Simulation summary

In2GaPAs2 (space group I-4m2, tetragonal) / DFT (PBEsol) / bulk modulus 63 GPa
Ti5Cr3 (space group P4/mmm, tetragonal), cell parameters taken from V5Cr3 / DFT (r2SCAN) / DOS near EF (about ±0.2 eV) 1.446 states/eV per atom
ZrNbC2 (space group P-3m1) / vdW-DF-cx / DOS near EF (about ±0.4 eV) 0.286 states/eV per atom
MgScPt2Ga2 (space group P-3m1, trigonal) / PET-MAD-S 1.6 (machine-learned potential) / polycrystalline shear modulus in the Voigt-Reuss-Hill approximation 44.77 GPa / Hill Young's modulus EH 118.5 GPa / C11 223.8 GPa / C12 124.6 GPa / C13 60.48 GPa / C33 134.5 GPa
NbWSi3C5 (space group P3m1, trigonal) / SevenNet-l3i5 (machine-learned potential) / lowest optical phonon frequency at Γ (imaginary shown as negative) 48.80 cm^-1
orthorhombic AgCNS / DFT (PBEsol) / conduction-band effective mass 0.64 m₀
Sc5Mn4Cu (space group P4/mmm, tetragonal) / DFT (PBEsol) / ρ_calc 5.252 g/cm³ / avg. NN distance rNN 2.745 Å / unit cell dimension a 3.129 Å / unit-cell parameter c 16.41 Å / ⟨dNN⟩ (Mn site, 8-fold coordination) 2.742 Å
PbCu3InS4 (space group Ama2), on the lattice of BaCu3InS4 / hybrid DFT (HSE06) / computed VBM–CBM gap 1.8 eV
LuPt2Ni (space group P4/mmm, tetragonal) / BEEF-vdW / atomic volume 16 Å³/atom
ordered ZnSe0.75S0.25 (space group P-43m, cubic) / DFT (PBEsol) / computed minimum direct band gap 1.382 eV
antiperovskite Sc3InN (space group Pm-3m, cubic), +2.4% biaxial strain parallel to (111) / vdW-DF-cx / DOS near EF (about ±0.2 eV) 0.508 states/eV per atom
ErRu2GaC (space group Cmcm, orthorhombic) / PET-OMat-S (machine-learned potential) / bulk modulus 152 GPa
Pb7Se3Te4 (space group R-3m, rhombohedral), +1.6% [0001] uniaxial strain, lateral dimensions fixed / DFT (PBEsol) / computed VBM–CBM gap 0.4 eV
LuF3 (lutetium trifluoride) (space group P6_3/m, hexagonal), cell parameters taken from NpF3 / DFT (r2SCAN) / computed VBM–CBM gap 7.4 eV
ordered Sn0.5Ge0.5 (space group F-43m, cubic) / DFT (r2SCAN) / unit cell dimension a 6.128 Å / ρ_calc 5.523 g/cm³ / avg. NN distance rNN 2.653 Å
HfZrTi2Ni2Ru2 (space group P-4m2, tetragonal) / rVV10 / computed VBM–CBM gap 0.0 eV